Calculated properties

| crystal | space group | case | functional | remark | result |
|---|---|---|---|---|---|
| Ca2SiO4 | P21/c | (010) surface, ending in Ca over O, O, Ca and O, from the bulk band edges | hybrid DFT (HSE06) | - | IP 5.81 eV |
| 2H delafossite AgCoO$_2$ | - | (10$\bar{1}$0)-oriented surface, top layer AgO$_2$, then 2 Co | r2SCAN+U | - | occupied surface-state energy relative to the VBM 0.66 eV; mean in-plane tensile surface stress 0.9 N/m |
| Ca5Al2P6 | Pbam | Ge on P's site, site 4h at 0.01 0.41 0.5 | r2SCAN with HSE06 band edges | - | zero-phonon energy for hole capture at a centre of charge -1 0.67 eV; relaxation energy for hole capture in charge state -1 0.23 eV; mean energy of the phonons coupled to hole capture by a centre of charge -1 36 meV; lower limit on the Huang–Rhys factor for hole capture by a center of charge -1 6.4; classical barrier height E$_b$ for nonradiative h⁺ capture at q = -1 0.22 eV; luminescence peak if a centre of charge -1 captures a hole radiatively 0.44 eV |
| zinc-blende ZnTe | - | hydrogen interstitial (H$_\text{i}$) | hybrid DFT (HSE06) | - | total magnetisation (charge state +1) 0 μ_B; total magnetisation (charge state -1) 0 μ_B |
| barytocalcite BaCa(CO$_3$)$_2$ | - | (100)-oriented surface, top layer O, then 2 O, from the bulk band edges | DFT (r2SCAN) | - | IP 6.14 eV |
| CoAsS | Pmn2$_1$ | chlorine-for-sulfur substitution (Cl$_\text{S}$), growth conditions giving the lowest defect formation energy | r2SCAN with HSE06 band edges | further charges may be stable | formation energy for E$_F$ in the middle of the band gap 1.57 eV |
| copper aluminum sulfide (Cu$_2$AlS$_3$) | Imm2 | (011)-oriented surface, top layer S, then Cu, S and Al | DFT (r2SCAN) | - | workfunction 5.41 eV |
| polar orthorhombic HfO$_2$ | Pca2$_1$ | vacancy–silicon defect pair (Va$_\text{Hf}$–Si$_\text{Hf}$) | hybrid DFT (HSE06) | the host may rearrange around Si_Hf–v_Hf(0) | metastable E(0/1−) - E$_{VBM}$ 1.79 eV; metastable E$_{CBM}$ - E(0/1−) 4.30 eV |
| cubic Mg$_2$Ge | - | neutral vacant magnesium site (Va$_\text{Mg}$), Mg-rich limit | DFT (r2SCAN) | - | ΔE$_f$ without atomic relaxation 2.08 eV; change in total magnetization 0.0 μ_B |
| GeNTe | C2/m | (023)-oriented surface, top layer a half-occupied layer of Te, then Ge, Ge, 2 Te and Ge, from the bulk band edges | r2SCAN+rVV10 | - | conduction band minimum below the vacuum level 3.86 eV |
| BiSF | Pnma | - | r2SCAN+rVV10 | - | single-layer ionization energy (IE) 5.93 eV; depth of the monolayer conduction band minimum below the vacuum level 3.22 eV; monolayer thickness t (top to bottom atomic plane) 3.00 Å; d$_{interlayer}$ (bulk) 4.27 Å; min. interlayer contact length 3.19 Å |
| TaO$_2$I | Cmcm | - | r2SCAN+rVV10 | - | cell volume per atom 19.0 Å³/atom |
| T-La$_2$CuO$_4$ | I4/mmm | (001)-oriented surface, top layer O, then La, from the bulk band edges | DFT (r2SCAN) | - | IP 4.15 eV |
| Cu2MgSiTeSe3 | Cm | (001) surface, ending in half a plane of Cu over 2 Se and, on the other side, ending in half a plane of Cu over TeSe | DFT (r2SCAN) | - | surface energy γ̄ (mean of top and bottom surfaces) 0.31 J/m^2; isotropic part of the mean tensile surface stress 0.0 N/m |
| TiGeTe$_6$ | C2/m | neutral vacant germanium site (Va$_\text{Ge}$), Ge-rich limit | r2SCAN+rVV10 | - | E$_{form}$ 1.43 eV |
| yttrium fluoride (YF$_3$) | P$\bar{3}$c1 | zirconium-for-yttrium substitution (Zr$_\text{Y}$) | r2SCAN with HSE06 band edges | - | number of unpaired electrons in the +1 charge state 0.00; number of unpaired electrons in the 0 charge state 1; number of unpaired electrons in the -1 charge state 2; number of unpaired electrons in the -2 charge state 1; number of unpaired electrons in the -3 charge state 0.00 |
| Mg-Au-Sn compound Mg$_3$Au$_2$Sn | P4/mmm | (001)-oriented surface, top layer a half-occupied layer of Sn, then Mg | DFT (r2SCAN) | - | mean in-plane tensile surface stress 0.2 N/m |
| aluminum tungsten oxide (AlWO$_4$) | C2/m | fluorine-for-oxygen substitution (F$_\text{O}$), 8j site at (0.15, 0.25, 0.3), most favorable growth conditions for the defect | r2SCAN with HSE06 band edges | further charges may be stable | formation energy for E$_F$ in the middle of the band gap -0.05 eV |
| YZnAsO | P4/nmm | lithium-for-zinc substitution (Li$_\text{Zn}$) | hybrid DFT (HSE06) | - | E(0/1−) - E$_{VBM}$ 0.00 eV; E$_{CBM}$ - E(0/1−) 1.79 eV |
| α-SnO | P4/nmm | Na on Sn's site next to a vacancy of O | hybrid DFT (HSE06) | - | E$_b$ (Fermi level at the valence band maximum, positive means attraction) 0.60 eV; E$_b$ (Fermi level in the middle of the gap, positive means attraction) 0.54 eV; E$_b$ (Fermi level at the conduction band minimum, positive means attraction) -0.08 eV; E$_b$ (neutral defects, positive means attraction) 0.54 eV |
| barium magnesium silicide (BaMgSi) | Pnma | (100)-oriented surface, top layer Ba, then Mg | DFT (r2SCAN) | The ionisation energy lies outside the usual range, so it may be wrong | mean in-plane tensile surface stress 1.1 N/m |
| SrNH | Pnma | interstitial hydrogen (H$_\text{i}$), growth conditions giving the lowest defect formation energy | r2SCAN with HSE06 band edges | further charges may be stable | formation energy for E$_F$ in the middle of the band gap 0.63 eV |
| Na3La9O3(BO3)8 | P-62m | (10-10) surface, ending in half a plane of O over 2 La, from the bulk band edges | DFT (r2SCAN) | - | IP 6.13 eV |
| orthorhombic LaGaO3 | Pnma | (100) surface, ending in O over LaGaO, from the bulk band edges | hybrid DFT (HSE06) | - | conduction band minimum below the vacuum level 1.90 eV |